DFT results

Formula & Symmetry & Functional & Result \\
\hline
tetragonal Bi4Pd3Sr2 & No. 139 & r2SCAN+rVV10 & mean Bader atomic volume of strontium 19.9 Å³; mean Bader atomic volume of palladium 23.2 Å³; mean Bader atomic volume of bismuth 32.0 Å³ \\
orthorhombic VCrO5 & No. 62 & r2SCAN+U & mean Bader atomic volume of chromium 7.2 Å³; mean Bader atomic volume of vanadium 7.1 Å³; mean Bader atomic volume of oxygen 15.6 Å³ \\
La2Sc2Pt2O & I4/mmm & r²SCAN & mean Bader atomic volume of lanthanum 23.2 Å³; mean Bader atomic volume of scandium 10.5 Å³; mean Bader atomic volume of platinum 33.0 Å³; mean Bader atomic volume of oxygen 12.3 Å³ \\
tetragonal AlGa3In4Ba2 & No. 115 & r²SCAN & mean Bader atomic volume of barium 28.3 Å³; mean Bader atomic volume of indium 28.2 Å³; mean Bader atomic volume of gallium 24.5 Å³; mean Bader atomic volume of aluminum 20.5 Å³ \\